r²SCAN+rVV10 gives YGa2 in P6/mmm a lowest optical phonon frequency at Γ of 53 cm-1 and a highest zone-centre vibrational wavenumber excluding the longitudinal-optical (LO) shift of 278 cm-1.
r²SCAN+rVV10 predicts that BFH2Mg3O5 in P2_1/m, No. 11 has a lowest optical phonon frequency at Γ of 130 cm-1 and a highest zone-centre vibrational frequency including the LO shift of 3838 cm-1.
r²SCAN+rVV10 predicts that Al2O7Si2 in C2/c, No. 15 has a lowest optical phonon frequency at Γ of 129 cm-1 and a highest zone-centre vibrational frequency including the LO shift of 1184 cm-1.
r²SCAN+rVV10 predicts that Cu3MoSe4 in P-43m has a lowest optical phonon frequency at Γ of 64 cm-1 and a highest zone-centre vibrational wavenumber excluding the longitudinal-optical (LO) shift of 295 cm-1.